First-principles data

rev-vdW-DF2 gives the reaction Al(CH3)3I* + MoO2I* → Al(CH3)2I* + MoO2(CH3)I* on Mo(110) (remark: this method missed its lab check; an adsorbate has partly split; a pose with a barely broken bond is lower; a bond is so stretched that an adsorbate may be little more than its pieces; close to its periodic image, so may depend on the cell's size; the path may rise further; the barrier may be far too high, as the path may not begin at the reactant's lowest pose; only an estimate, as no saddle converged; a reactant or product has no intact minimum) an E$_a$ relative to separately adsorbed reactants of 0.29 eV.
rev-vdW-DF2 predicts that RhCl(CO)$_2$* + Al* → Rh(CO)$_2$* + AlCl* on Rh(111) (remark: this method missed its lab check; the saddle is only one stage's, and another may be higher; DFT didn't follow the whole path) has an E$_a$ relative to separately adsorbed reactants of 0.23 eV.
rev-vdW-DF2 gives the reaction CH3N(CH2)NH2* + O* → CH3N(CH)NH2* + OH* on Ru(0001) (remark: this method missed its lab check) an E$_a$ relative to separately adsorbed reactants of 1.56 eV.
rev-vdW-DF2 predicts that the reaction MoH2Cp2* + H* → MoH2(Cp)* + CpH* on Si-terminated hexagonal MoSi2(10-11) (remark: this method missed its lab check; DFT didn't follow the whole path) has an E$_a$ relative to separately adsorbed reactants of 1.28 eV.
RPBE//rev-vdW-DF2 gives the reaction C6H6* + O* → cyclo[CCHCHCHCHCH]* + OH* on Ir(111) an E$_a$ relative to separately adsorbed reactants of 1.89 eV.
RPBE//rev-vdW-DF2 predicts that CH$_3$C(O)NCH$_2$* + O* → CH$_3$C(O)NCH* + OH* on Cu(111) has an E$_a$ relative to separately adsorbed reactants of 0.99 eV.